Computed values

| crystal | theory | remark | base-10 logarithm of the desorption rate constant in s⁻¹ at 200 °C | base-10 logarithm of the desorption rate constant in s⁻¹ at 300 °C | base-10 logarithm of the desorption rate constant in s⁻¹ at 400 °C |
|---|---|---|---|---|---|
| AlHBr2 adsorbed on Al-terminated D023-ZrAl3(110) | detailed balance with unit sticking on optB88-vdW//rev-vdW-DF2 | the same calculation in rev-vdW-DF2 missed its lab check on binding energies | -6.4 | -2.4 | 0.5 |